First-principles data

Compound	System	Method	Density of states within about 0.4 eV of the Fermi level [states/eV per atom]	Energy of mixing from TaMoSe4 and TaMoS4 as such sheets [meV/atom]
TaMoSe2S2	sheet	PBEsol	0.541	-4.498